First-principles data

With mBEEF, we obtain for tetragonal Sn5SSe3Te (I4mm, #107) (remark: doubtful: it includes the strain energy of another functional's geometry) an E_form of -0.28 eV atom⁻¹.
With LDA, we obtain for pyrite-type SiN2 (biaxially strained by -2.4% in the (001) plane) a computed bandgap of 5.51 eV.
With WC, we obtain for NiCuCl6 (R-3) a computed bandgap of 0.00 eV.
Calculations on Hg3ZnS4 (Amm2) (on the lattice of Hg3ZnSe4) with Stillinger-Weber (force field) yield a ν_H of 0.279, a longitudinal wave speed c_L in a polycrystal of 3.708 km/s, a transverse sound velocity v_t of the polycrystalline aggregate of 2.053 km/s and an elastic-constant Debye temperature T_D of 227.8 K.
Calculations on tetragonal Li3ZnSc8Ni4 (I4/mmm, #139) with PET-OMat-S (machine-learned potential) yield an E_form of -0.26 eV atom⁻¹.
Calculations on orthorhombic Na2HgSnS2Te2 (Fmm2, #42) with HSEsol yield a computed lowest direct bandgap of 0.871 eV.
With r2SCAN, we obtain for B2 PdIn (biaxially strained by +1.5% in the (111) plane) a density of states N(E) averaged over approximately E_F ± 0.2 eV of 0.325 states/eV per atom, a Fermi velocity averaged over the Fermi surface of 10.81 10⁵ m/s and a mean in-plane stress σ_∥ (positive = tensile) of 2.963 GPa.
With PET-OMat-S+D3(BJ) (machine-learned potential), we obtain for monoclinic CdN4H8Cl2 (C2/m, #12) an arithmetic mean of the Voigt and Reuss shear moduli of 12.21 GPa, a VRH-averaged elastic modulus E of 31.39 GPa, a ν_H of 0.285, a longitudinal wave speed c_L in a polycrystal of 3.899 km/s, a transverse sound velocity v_t of the polycrystalline aggregate of 2.137 km/s and an elastic-constant Debye temperature T_D of 326.7 K.
With LDA, we obtain for TaW2S6 (Cm) (remark: doubtful: it includes the strain energy of another functional's geometry) an E_form of -1.10 eV atom⁻¹.
Calculations on Ta3W2Co (Cmmm) with PBEsol yield a ρ of 16.98 g/cm3, an average nearest-neighbor distance of 2.721 angstrom, a lattice constant a of 4.494 angstrom, a lattice parameter b of 13.48 angstrom, a c of 6.260 angstrom and a ⟨d⟩ from the Co site to its 8 NNs of 2.718 angstrom.
With HSE06, we obtain for monoclinic CsTaAs2O8 (C2/m, #12) (biaxially strained by +0.5% in the (010) plane) (remark: doubtful) a hole effective mass (harmonic mean over directions) of 4.209 m0.
With SevenNet-0 (machine-learned potential), we obtain for orthorhombic TaNiGe (Pnma, #62) an E_form of -0.47 eV atom⁻¹.
With r2SCAN, we obtain for Nb2O5 (C2/m) (+4.5% shear strain between [001] and [010]) a strain energy per atom of 2.148 meV/atom and a τ_shear of 0.890 GPa.
With r2SCAN, we obtain for monoclinic InAl3N2As2 (Cm, #8) an E_form of -0.55 eV atom⁻¹.
With LMBJ, we obtain for trigonal CdMg7S6Se2 (P3m1, #156) a hole effective mass (harmonic mean over directions) of 0.865 m0.
Calculations on C14H12O8S4 (P-1) with r2SCAN+D3(BJ) yield a hole effective mass (harmonic mean over directions) of 2.154 m0.
With PBEsol, we obtain for tetragonal Co2HfSi2 (I4/mmm, #139) ([110] axis strained uniaxially by +2%) a volume per atom of 13.1 Å³ per atom.
Calculations on Sr3SnS (Pm-3m) with CAM-B3LYP yield a volume per atom of 35.9 Å³ per atom.
Calculations on Sr2ScNbO6 (Fm-3m) with SevenNet-l3i5 (machine-learned potential) yield a lowest Γ-point phonon frequency excluding acoustic modes (imaginary reported as negative) of -146.4 cm⁻¹.
With LDA, we obtain for tetragonal ScPtNS (P4/mmm, #123) a volume per atom of 13.6 Å³ per atom.
Calculations on trigonal NbGeC2 (P3m1, #156) (biaxially strained by +2% in the (0001) plane) with rev-vdW-DF2 yield a density of states N(E) averaged over approximately E_F ± 0.4 eV of 0.327 states/eV per atom.
Calculations on orthorhombic CaPdAl4 (Cmcm, #63) with r2SCAN yield a volume per atom of 18.7 Å³ per atom.
With PET-OMAD-S (machine-learned potential), we obtain for Pt5InAl4 (P4/mmm) (remark: doubtful: the cell is unstable against strain in DFT) an arithmetic mean of the Voigt and Reuss shear moduli of 17.00 GPa, a VRH-averaged elastic modulus E of 49.28 GPa, a second-order elastic constant C11 of 177.3 GPa, a second-order elastic constant C12 of 167.0 GPa, a second-order elastic constant C13 of 134.4 GPa and a second-order elastic constant C33 of 237.8 GPa.
Calculations on Mg2PN3 (Cmc21) (+1.2% uniaxial strain along [010]) with HSE06+BSE yield a binding energy of the lowest zero-momentum exciton of 0.611 eV and a RI at 589 nm (incl. excitons) of 2.111.